First-principles data

A surface Mg atom (bonded to 5 O, and to N of the adsorbate; level with the adsorbate-free surface's top heavy atom) beside intact adsorbed trisilylamine on bare MgO(100) surface (θ = 0.71 nm⁻²) was studied in r2SCAN on r2SCAN+rVV10 geometries (remark: at best metastable, as a reacted form is lower), where its ground-state partial charge on Mg from Bader analysis equals 1.67 e and its Bader charge of Mg with the core hole (hole charge included) equals 2.27 e.
A substitutional magnesium impurity at the silicon site complexed with a substitutional carbon impurity at the silicon site in β-Si$_3$N$_4$ (charge 0, atom: Mg with 4 N at 1.93 to 2.07 Å, part of the defect) was studied in r²SCAN, where its ground-state q$_{Bader}$(Mg) equals 1.63 e.
Within r²SCAN, an added Mg atom in a-Si$_3$N$_4$ (net charge +2, mean of per-cell minimum-energy sites) (remark: a learned potential made the glass; the guest binds to a flaw of the glass in some cells) is found to have an atoms-in-molecules (AIM) charge on Mg of 1.73 e and a total spin moment M$_{tot}$ of 0 Bohr magnetons.
Within r²SCAN, an added Mg atom (bonded to 5 O at 1.96 to 2.17 Å; 3.2 Å into the monoclinic HfO2(010) from the electrode's outer plane) at Mg on Hf's site (3.2 Å into the monoclinic HfO2(010) from the electrode's outer plane) in a stack of TiN(001)/m-HfO$_2$(010)/TiN(001) stack with 3.7 extra O atoms per nm² (remark: one small model of the interface) is found to have a Bader partial charge q of magnesium (ground state) of 1.77 e and a screening charge (electrons gained) on the core-hole atom in bands within roughly 1 eV of E$_F$ of 0.00.
an added Mg atom in a-Si$_2$N$_2$O (net charge +2, mean of per-cell minimum-energy sites) was studied in r²SCAN (remark: a learned potential made the glass; the guest binds to a flaw of the glass in some cells), where its atoms-in-molecules (AIM) charge on Mg equals 1.77 e and its total spin moment M$_{tot}$ equals 0 Bohr magnetons.
Within r²SCAN, a substitutional magnesium impurity at the silicon site complexed with a substitutional magnesium impurity at the silicon site in low quartz (SiO$_2$) (charge 0, atom: Mg with 4 O at 1.88 to 2.16 Å, part of the defect) is found to have a ground-state q$_{Bader}$(Mg) of 1.69 e.
Within r²SCAN, magnesium on an indium site at an antiphase domain boundary lying on (110) in cubic InP (F-43m) (laterally displaced from the ideal structure, net charge -1 e (e > 0)) is found to have a Bader charge of Mg at the site nearest the fault plane of 1.58 e, a shortest interatomic distance from Mg at the site adjacent to the fault plane (closest site) of 2.497 Å, a Bader charge on Mg in the bulk-like region far from the fault of 1.62 e and a shortest bond length of Mg in the bulk-like region away from the fault of 2.525 Å.
an interstitial Mg atom in amorphous hydrogenated silicon carbonitride, a-SiCN:H, containing 39 at.% H (charge state q = 0, arithmetic mean over cells) was studied in r²SCAN (remark: the glass is a bond-switching model), where its Q$_{Bader}$(Mg) at the saddle point of the migration path equals 1.08 e, its saddle-point net spin moment for migration equals 0 Bohr magnetons, its nearest-neighbor distance of Mg at the transition state of migration equals 1.94 Å and its E$_{strain}$(TS) of the amorphous host, migration equals 3.24 eV.
Within rev-vdW-DF2, one Mg atom on free-standing monolayer 1H-TaS2 with one S vacancy in the upper face (where it lands from above) is found to have an atoms-in-molecules (AIM) charge on Mg of 1.26 e, a Hirshfeld magnetic moment of Mg of 0.00 Bohr magnetons, a total spin moment M$_{tot}$ of 0 Bohr magnetons, a nearest-neighbor Mg–S distance of 2.56 Å and a nearest-neighbor Mg–Ta distance of 2.92 Å.
Within r2SCAN on r2SCAN+rVV10 geometries, a Mg atom (bonded to 6 C, and to 2 O of the surface) of intact adsorbed MgCp2 on amorphous InGaZnO$_4$ with 6.9 OH groups/nm² (θ = 0.86 nm⁻²) (remark: one small patch, and a learned potential made the glass; the surface is metastable, as it has a lower form; partly dissociated, with a bond stretched by over 18%; a bond of the surface opens) is found to have a ground-state partial charge on Mg from Bader analysis of 1.68 e, a Bader charge of Mg with the core hole (hole charge included) of 2.15 e and an increase in the adsorbate's Bader electron population with the core hole (an overestimate of the charge transfer) of 0.21.
Mg on Ga's site at the intrinsic stacking fault on (111) in GaAs (F-43m) (charge -1) was studied in r2SCAN (VASP), where its Bader charge of Mg at the site nearest the fault plane equals 1.5 e, its minimum Mg–As separation for the site nearest the fault plane equals 2.545 Å, its distance of the Mg atom from its nominal position when occupying the site nearest the fault plane equals 0.01 Å, its Bader charge on Mg in the bulk-like region far from the fault equals 1.5 e, its shortest nearest-neighbour distance d(Mg–As) at a site remote from the fault equals 2.533 Å and its distance of the Mg atom from its ideal site in the bulk-like region far from the fault equals 0.00 Å.
Mg substituting for Cd at the (111) coherent twin boundary in cubic CdTe (F-43m) (ortho-twin, in the 0 charge state) was studied in r²SCAN, where its Bader charge of Mg at the site nearest the fault plane equals 1.60 e, its shortest interatomic distance from Mg at the site adjacent to the fault plane (closest site) equals 2.805 Å, its Bader charge on Mg in the bulk-like region far from the fault equals 1.60 e, its shortest bond length of Mg in the bulk-like region away from the fault equals 2.802 Å and its ΔV$_{rel}$ at a site remote from the fault plane equals -3.0 Å3.
Within r2SCAN+rVV10, lone magnesium atom on a free-standing one-layer 1H-WSe$_2$ membrane with one missing Se atom in the top face (adsorbed from below) is found to have an atoms-in-molecules (AIM) charge on Mg of 0.98 e, a Hirshfeld magnetic moment of Mg of 0.65 Bohr magnetons, a total spin moment M$_{tot}$ of 0 Bohr magnetons and a nearest-neighbor Mg–Se distance of 2.71 Å.
Within r²SCAN, interstitial magnesium (Mg$_{\mathrm{i}}$) diffusion in orthorhombic TiSi$_2$ (Fddd) (lattice parameters a < b < c) is found to have a Bader charge on Mg at the saddle point of 1.54 e, a transition-state magnesium magnetic moment of 0.0 Bohr magnetons, a V$_{rel}$ (saddle point) of 25.8 Å3, a shortest Mg-Si interatomic distance at the saddle point of 2.31 Å and a shortest Mg-Ti interatomic distance at the saddle point of 2.50 Å.
Within r²SCAN, Mg on Hf's site next to Si on Hf's site in monoclinic HfO2 (P21/c) (charge -2, atom: Mg with 6 O at 1.98 to 2.19 Å, part of the defect) is found to have a ground-state q$_{Bader}$(Mg) of 1.70 e.
Within r2SCAN on r2SCAN+rVV10 geometries, a Mg atom (bonded to 10 C, and to O of the surface) of intact adsorbed MgCp2 on OH/H-terminated Si(100)-(2×1) (one of each per dimer, all OH on the same side of the dimer row) (θ = 0.85 nm⁻²) is found to have a ground-state partial charge on Mg from Bader analysis of 1.68 e, a Bader charge of Mg with the core hole (hole charge included) of 2.16 e and an increase in the adsorbate's Bader electron population with the core hole (an overestimate of the charge transfer) of 0.12.
Mg on Ru's site in amorphous Ru50Ta50 (mean over sites) was studied in r²SCAN (remark: a learned potential made the glass), where its atoms-in-molecules (AIM) charge on Mg equals 1.55 e, its volume of the Bader basin of Mg equals 4.9 Å3, its local magnetic moment of Mg equals 0.0 Bohr magnetons and its nearest-neighbour distance from Mg equals 2.57 Å.
Vacancy-mediated magnesium diffusion in cubic RuAl (Pm-3m) (substitutional on the Ru site, paired with V_Ru) was studied in r²SCAN, where its Q$_{Bader}$(Mg), lowest-energy state equals 1.56 e, its m_Mg, lowest-energy state equals 0.0 Bohr magnetons, its ground-state relaxation volume equals 5.0 Å3, its shortest Mg-Al distance in the lowest-energy state equals 2.72 Å and its shortest Mg-Ru distance in the lowest-energy state equals 2.87 Å.
Within r2SCAN (VASP), Mg on In's site at the intrinsic stacking fault on (111) in InAs (F-43m) (charge -1) is found to have a Bader charge of Mg at the site nearest the fault plane of 1.5 e, a minimum Mg–As separation for the site nearest the fault plane of 2.601 Å, a distance of the Mg atom from its nominal position when occupying the site nearest the fault plane of 0.01 Å, a Bader charge on Mg in the bulk-like region far from the fault of 1.5 e, a shortest nearest-neighbour distance d(Mg–As) at a site remote from the fault of 2.597 Å and a distance of the Mg atom from its ideal site in the bulk-like region far from the fault of 0.00 Å.
Within r2SCAN (VASP), magnesium replacing ruthenium at the intrinsic stacking fault on the (111) plane in cubic Ru (Fm-3m) is found to have a Bader charge of Mg at the site nearest the fault plane of 1.5 e, a minimum Mg–Ru separation for the site nearest the fault plane of 2.698 Å, a distance of the Mg atom from its nominal position when occupying the site nearest the fault plane of 0.08 Å, a Bader charge on Mg in the bulk-like region far from the fault of 1.5 e, a shortest nearest-neighbour distance d(Mg–Ru) at a site remote from the fault of 2.741 Å and a distance of the Mg atom from its ideal site in the bulk-like region far from the fault of 0.00 Å.
A substitutional silicon impurity at the zinc site complexed with a substitutional magnesium impurity at the zinc site in zincite (ZnO) (charge +2, atom: Mg with 4 O at 1.94 to 2.06 Å, part of the defect) was studied in r²SCAN, where its ground-state q$_{Bader}$(Mg) equals 1.67 e.
Within r²SCAN, an added magnesium atom in amorphous SiO$_2$ of low density (charge state q = +2, arithmetic mean over cells) (remark: the glass is a bond-switching model) is found to have a Bader charge of Mg in the initial state of the migration of 1.79 e, a total magnetic moment in the initial state of migration of 0 Bohr magnetons, a d$_{min}$(Mg–X), X = any atom, migration initial state of 2.03 Å and a strain energy of the amorphous host at the initial state of the hop of 2.02 eV.
An oxygen vacancy complexed with a substitutional magnesium impurity at the gallium site in beta-Ga$_2$O$_3$ (charge +1, on the O site with 4 Ga at 1.87 to 2.08 Å and the Ga site with 6 O at 1.94 to 2.08 Å, atom: Mg with 5 O at 1.91 to 2.11 Å, part of the defect) was studied in r²SCAN, where its ground-state q$_{Bader}$(Mg) equals 1.68 e.
Within r²SCAN, an extra Mg atom in phosphosilicate glass with one P to eight Si (net charge +1, mean of per-cell minimum-energy sites) (remark: the glass is a bond-switching model; an electronic state is unsure) is found to have an atoms-in-molecules (AIM) charge on Mg of 1.58 e and a total spin moment M$_{tot}$ of 1 Bohr magnetons.
one Mg atom on defect-free freestanding single-layer 1H-MoTe$_2$ (in its adsorbed configuration) was studied in r2SCAN+rVV10, where its atoms-in-molecules (AIM) charge on Mg equals 0.56 e, its Hirshfeld magnetic moment of Mg equals 0.00 Bohr magnetons, its total spin moment M$_{tot}$ equals 0 Bohr magnetons and its nearest-neighbor Mg–Te distance equals 3.18 Å.
Within r2SCAN+rVV10, isolated Mg atom on substrate-free 1H-MoSe$_2$ single layer with a through-thickness Se divacancy, one Se atom missing from each face at the same lateral site (in its adsorbed configuration) is found to have an atoms-in-molecules (AIM) charge on Mg of 1.53 e, a Hirshfeld magnetic moment of Mg of 0.00 Bohr magnetons, a total spin moment M$_{tot}$ of 0 Bohr magnetons and a nearest-neighbor Mg–Mo distance of 2.73 Å.
Magnesium replacing aluminum at the intrinsic stacking fault on the (111) plane in cubic Al (Fm-3m) was studied in r2SCAN (VASP), where its Bader charge of Mg at the site nearest the fault plane equals 1.5 e, its minimum Mg–Al separation for the site nearest the fault plane equals 2.854 Å, its distance of the Mg atom from its nominal position when occupying the site nearest the fault plane equals 0.02 Å, its Bader charge on Mg in the bulk-like region far from the fault equals 1.5 e, its shortest nearest-neighbour distance d(Mg–Al) at a site remote from the fault equals 2.848 Å and its distance of the Mg atom from its ideal site in the bulk-like region far from the fault equals 0.00 Å.
Within r2SCAN+rVV10, a single Mg atom on free-standing graphene with a mono-H-terminated divacancy (4 rim atoms, one H each) (in its adsorbed configuration) is found to have an atoms-in-molecules (AIM) charge on Mg of 0.08 e, a Hirshfeld magnetic moment of Mg of 0.00 Bohr magnetons, a total spin moment M$_{tot}$ of 0 Bohr magnetons and a nearest-neighbor Mg–C distance of 3.74 Å.
Within r²SCAN, an interstitial Mg atom in densified a-SiO$_2$ (net charge +1, mean of per-cell minimum-energy sites) (remark: the glass is a bond-switching model; charge or spin leaves the guest in some cells) is found to have an atoms-in-molecules (AIM) charge on Mg of 1.79 e and a total spin moment M$_{tot}$ of 1 Bohr magnetons.
Within r2SCAN+rVV10, single Mg atom on freestanding monolayer h-BN with one N vacancy (adsorbed from below) is found to have an atoms-in-molecules (AIM) charge on Mg of 0.59 e, a Hirshfeld magnetic moment of Mg of 0.63 Bohr magnetons, a total spin moment M$_{tot}$ of 1 Bohr magnetons and a nearest-neighbor Mg–B distance of 2.42 Å.
Within r²SCAN, Mg on W's site at the top of the slip by 1/2[1-11] on (110) in W (Im-3m) is found to have a Bader charge of Mg at the site nearest the fault plane of 1.57 e, a shortest interatomic distance from Mg at the site adjacent to the fault plane (closest site) of 2.767 Å, a Bader charge on Mg in the bulk-like region far from the fault of 1.59 e, a shortest bond length of Mg in the bulk-like region away from the fault of 2.783 Å and a ΔV$_{rel}$ at a site remote from the fault plane of 0.4 Å3.
Within r²SCAN, Mg on Al's site next to interstitial H in α-Al2O3 (R-3c) (charge 0, atom: Mg with 6 O at 1.87 to 2.22 Å and 1 H at 1.97 Å, part of the defect) is found to have a ground-state q$_{Bader}$(Mg) of 1.65 e.